Computed values

[r²SCAN] Sc5CoIn2 (Pbam): mean spins by Hirshfeld partitioning (Co) = 1.43 μB
[r²SCAN] V2AlSb3 (P-4m2) (remark: The state that began with all its spins parallel has lost its moments, and lies 2.7 meV per spin above this order in r2SCAN, which is far less than parallel spins do in the model. So its spins don't follow the model, and none of these values can be relied on): mean spins by Hirshfeld partitioning (V) = 0.51 μB
[r²SCAN] monoclinic CoNiY₂ (P2₁/m, No. 11): mean spins by Hirshfeld partitioning (Co) = 1.20 μB